{"formula": "Cd3Te2F2", "sg": "P4_2/nmc", "xc": "G0W0@r2SCAN (with r2SCAN's spin-orbit coupling added)", "theoretical G0W0+SOC direct band gap [eV]": 1.11, "theoretical ΔEg (direct minus fundamental, SOC-corrected G0W0) [eV]": 0.00}